First-principles data

Calculations on Cd1 Hf1 O5 Si1 (space group C2/c) with DFT-HSE06 yield a mean distance from the Cd site to its 5 nearest neighbours of 2.426 Å.